Simulation summary

According to r2SCAN, a neutral vacancy on the arsenic sublattice (6-fold site) in TaAs2 in C2/m, #12 (36-atom cell) has a calculated electronic gap between occupied and empty levels of 0.000 eV.
According to optPBE-vdW, ZrSn2SSe5 in Cm, #8 has a calculated electronic gap between occupied and empty levels of 0.165 eV.
At the sX-LDA level, a tellurium substitutional on phosphorus in a sheet of LiAlP2S6 (1 in 8) shows a calculated electronic gap between occupied and empty levels of 1.156 eV, a cell spin magnetic moment of 1 μB and a largest local spin magnetic moment μ_spin of 0.323 μB.
At the HISS level, Ti substituting for V (site 1 of 2) in MgV2ZrO6 in R3 (1 in 8) shows a calculated electronic gap between occupied and empty levels of 2.500 eV, a cell spin magnetic moment of 15 μB and a largest local spin magnetic moment μ_spin of 2.345 μB.